First-principles data

At the DFT (PBE) level, the Li-Mg-Pd compound LiMgPd in Pnma shows a density of 4.68 g/cm^3, an E$_{hull}$ (compound itself excluded from the hull) of 10 meV per atom, an E$_{coh}$ per atom of 2.76 eV/atom and a DOS at E$_{F}$ of 0.37 per eV per atom.

According to DFT (PBEsol), Na$_{3}$SBr in R3c has a density of 2.22 g/cm^3.

At the DFT (r2SCAN) level, LiReO4 in F-43m shows a density of 2.84 g/cm^3, an E$_{hull}$ (compound itself excluded from the hull) of 21 meV per atom and an E$_{coh}$ per atom of 5.39 eV/atom. In the lab, LiReO4 (P-1) shows a density of 4.81 g/cm³.

According to BEEF-vdW, LuAuSn in F-43m has a density of 10.79 g/cm^3 and a DOS at E$_{F}$ of 0.07 per eV per atom.

According to vdW-DF-cx, AuBr in Cmme has a density of 8.37 g/cm^3 and an E$_{hull}$ (compound itself excluded from the hull) of 44 meV per atom. In the lab, AuBr (phase not stated) shows a density of 7.9 g/cm³.

According to r²SCAN+rVV10, alpha-potassium tetrahydroborate in F-43m has a density of 1.27 g/cm^3, an E$_{hull}$ (compound itself excluded from the hull) of 7 meV per atom and an E$_{coh}$ per atom of 3.22 eV/atom. As measured, it has a density of 1.178 g/cm³ (cubic).

According to DFT (r2SCAN), the Hf-Cu-Al compound Hf$_{2}$CuAl$_{5}$ in P4/mmm has a density of 7.09 g/cm^3, an E$_{hull}$ (compound itself excluded from the hull) of 27 meV per atom, an E$_{coh}$ per atom of 4.75 eV/atom and a DOS at E$_{F}$ of 0.27 per eV per atom.

At the r²SCAN+rVV10 level, SrCaTi$_{2}$O$_{6}$ (strontium calcium titanium oxide) in Ama2 (ISPIN = 1) shows a density of 4.61 g/cm^3 and an E$_{coh}$ per atom of 6.61 eV/atom.